| Compound | Method | Theoretical Eg [eV] |
|---|---|---|
| 2H delafossite CuAlO2 | r2SCAN+D3(BJ) | 2.25 |